DFT results

r2SCAN meta-GGA run on lanthanum yttrium sulfide La5YS6 [#12] finished: nearest-neighbour Y–S distance = 2.81 Å, nearest-neighbour La–S distance = 2.92 Å
r2SCAN meta-GGA run on Li2MoSiN4 [#82] finished: nearest-neighbour Si–N distance = 1.74 Å, nearest-neighbour Mo–N distance = 1.85 Å, nearest-neighbour Li–N distance = 2.11 Å
r2SCAN meta-GGA run on niobium cobalt germanide Nb9Co4Ge [#140] finished: NN Co–Co separation = 2.52 Å, NN Nb–Nb separation = 2.52 Å, NN Ge–Ge separation = 2.54 Å
r2SCAN meta-GGA run on lanthanum tantalum nitride La5TaN6 [#12] finished: nearest-neighbour Ta–N distance = 2.19 Å, nearest-neighbour La–N distance = 2.50 Å
r2SCAN+rVV10 run on Na4PbGe2Se6 [#5] finished: nearest-neighbour Ge–Se distance = 2.36 Å, nearest-neighbour Na–Se distance = 2.97 Å, nearest-neighbour Pb–Se distance = 3.09 Å
r2SCAN meta-GGA run on La2Pt2GeAs [#187] finished: nearest-neighbour Pt–As distance = 2.51 Å, nearest-neighbour Pt–Ge distance = 2.51 Å, nearest-neighbour La–Pt distance = 3.26 Å
r2SCAN meta-GGA run on intermetallic FeRh2Pd [#166] finished: nearest-neighbour Fe–Rh distance = 2.55 Å, NN Pd–Pd separation = 2.72 Å
r2SCAN meta-GGA run on uranium tungsten carbide UWC2 [#62] finished: nearest-neighbour W–C distance = 2.13 Å, nearest-neighbour U–C distance = 2.39 Å